Computed values

| Crystal | System | Theory | Remark | Result |
|---|---|---|---|---|
| free pair of neutral calcium and platinum atoms | lowest electronic state found, relative to the separate atoms | scalar-relativistic PBE0 | not checked against measurements | potential energy of interaction with the atoms 0.7 Å apart 673.3 eV; potential energy of interaction with the atoms 0.8 Å apart 393.1 eV; potential energy of interaction with the atoms 0.9 Å apart 235.1 eV |
| the reaction Ru(EtCp)2(g) + 1/2 [AlH(CH3)2]3(g) → RuAl(s) + 1/2 Al(CH3)3(g) + 2 cyclo[C(CHCH3)CHCHCHCH](g) + H2(g) + 3/2 CH4(g) | - | CCSD(T) with measured sublimation enthalpies and rev-vdW-DF2's formation energy of the solid | - | reaction enthalpy at 298 K 1.26 eV |
| pristine W(110) | ordered monolayer of the carboxylic acid C7H6O2 (R-COOH → RCOO* + ½ H2, R = phenyl), 3.54 molecules per nm², 1 per cell | BEEF-vdW on rev-vdW-DF2 geometries | not checked against measurements | Φ_bare 5.06 eV |
| EtSH adsorbed on Si(110), with one H on each top Si atom | coverage 0.80 per nm², intact | r²SCAN+rVV10 | - | substrate deformation energy E_def,sub 0.00 eV; adsorbate deformation energy 0.00 eV; interaction energy of adsorbate and substrate frozen in their adsorbed geometries -0.28 eV; non-local dispersion part of the adsorption energy -0.18 eV |
| F_Al defect 4.9 Å beneath the Al/Sc-terminated (111) surface of Al₃Sc | F relaxes off the site | r²SCAN+rVV10 on rescaled rev-vdW-DF2 geometries | the same calculation in rev-vdW-DF2 missed its lab check on pure metals | ΔE for host + HF(g) → host with F replacing one Al + ½ H₂(g) + Al(s) 0.93 eV |
| the gas-phase dissociative ionization e⁻ + Ru(PhEt)(chd) → Ru(PhEt) + chd⁺ + 2 e⁻ | PhEt: ethylbenzene, chd: 1,3-cyclohexadiene | ωB97M-V//ωB97X-D3(BJ) | not checked against measurements; the double hybrid and the other functionals disagree | thermochemical onset at 0 K 11.40 eV |
| N DB with two Si back bonds near the Si₃N₄/(001) Si interface | 0.1 Å into the amorphous Si3N4 from interface 1, total charge 0, reaction: N-H → bare N + H in a nearby bond | HISS + transition-state theory with a kT/h prefactor | one path at one site in one model; not checked against measurements | common logarithm of the forward rate coefficient in s⁻¹, with zero-point correction, at 125 °C -19.3; common logarithm of the forward rate coefficient in s⁻¹, with zero-point correction, at 400 °C -5.9; log10 k_r (s⁻¹, ZPE-corrected, T = 125 °C) 1.6; log10 k_r (s⁻¹, ZPE-corrected, T = 400 °C) 6.5 |
| amorphous indium gallium zinc oxide with an atomic ratio of In:Ga:Zn = 4:2:3 | O atom (neighbours Ga at 1.83 Å (which has 4 O), Zn at 1.88 Å (4 O), In at 2.02 Å (5 O)), defect-free, quenched sample 2, 1 eV broadening, energy scale calibrated to ZnO's measured peak | LAK with a full core hole on r²SCAN geometries | such values missed their lab check; a learned potential made the glass | O K-edge onset energy (σ = 0.25 Mb) 531.98 eV; O K-edge XAS centroid (528–548 eV) 538.78 eV; location of the 1st of 2 maxima in the O K-edge absorption cross-section 536.1 eV; hν at the 2nd of 2 O K-edge absorption maxima 545.0 eV |
| gas-phase dissociation Mg(OH)(OiPr)⁺ → Mg(OiPr)⁺ (rearranged) + OH | - | ωB97M-V//ωB97X-D3(BJ) | not checked against measurements | energy change on dissociation at 0 K 2.80 eV |
| an O vacancy with added 2 H near the interface of amorphous Al2O3 on amorphous InGa3Zn2O8 | 1.1 Å into the amorphous InGa3Zn2O8 from interface 1 | TASK | one site in one model; a metastable level in HSE06; the glass itself may hold the carrier; the same calculation in HSE06 missed its lab check | ε(+1/0) − E_VBM, a-InGa₃Zn₂O₈ 0.56 eV |
| cubic BAs | Si_{As} defect, in its lowest form at each charge | HSE06 | not checked against measurements | variation in defect formation energy with Fermi level at the top of the valence band, charge state -1, isotropic volume change of -1.5% -29 meV; variation in defect formation energy with Fermi level at the top of the valence band, charge state -1, isotropic volume change of +1.5% 27 meV; change in defect formation energy at -2% biaxial strain in the (001) plane for charge state -1, with the Fermi level at the VBM -171 meV; change in defect formation energy at +2% biaxial strain in the (001) plane for charge state -1, with the Fermi level at the VBM -142 meV; formation energy change ΔE_form at the VBM for defect charge -1 (uniaxial stress ∥ [110], -1% strain) -85 meV; formation energy change ΔE_form at the VBM for defect charge -1 (uniaxial stress ∥ [110], +1% strain) -35 meV |
| a-HfO₂ with an OH site density of 6.7 sites/nm² | HfCl4 adsorbed on a full inhibitor layer of acetic acid (bound by AcOH + OH* → C2H3O2* + H2O; 6.7 per nm²), 1.19 nm² cell | ωB97M-V//r²SCAN+rVV10 | not checked against measurements; one patch of a glass that a learned potential made | E_ads of the molecule (negative = bound) -1.66 eV |